First-principles data

According to HSE06 hybrid DFT, a (100) film of PdCu3 (about 7 Å thick) has a theoretical band gap Eg of 0.00 eV. According to MN15-L, a P dopant on a Se site in Sc2Se (P-3m1, trigonal) (1 of 9 replaced) has a density of electronic states g(E) within roughly 0.4 eV on either side of the Fermi level of 1.024 states/eV per atom. At the DFT (PBEsol) level, neutral antisite Sn on the Zn sublattice in a sheet of SnZnSeTe (36-atom host supercell, chemical potentials taken from the elemental phases) shows a formation energy E_f of 0.82 eV. According to HSE06 hybrid DFT, a (001)-oriented surface of MnP-type iron monoarsenide (Pnma, orthorhombic) (8.9 Å slab) (remark: not the ground state) has a magnetization M of 1.15 μB per atom. According to DFT-LDA, a Pd dopant on a Ti site in L12 titanium trialuminide (Pm-3m, cubic) (1 of 8 replaced) has a density of electronic states g(E) within roughly 0.4 eV on either side of the Fermi level of 0.490 states/eV per atom. According to vdW-DF3-opt1, a (010)-oriented surface of YSbS3 (P21/m, monoclinic) (12.2 Å slab) has an electron affinity of 3.77 eV. According to HSE03, a thin (010)-oriented layer of FePd5 (~11 Å thick, outermost Pd replaced by Ni) has a spin polarization P close to the Fermi level of -41.43 % and a maximum local spin moment of 3.699 Bohr magnetons. According to rVV10, Li2RuBr6 (P-31m, trigonal) has an E_form of -1.12 eV/atom.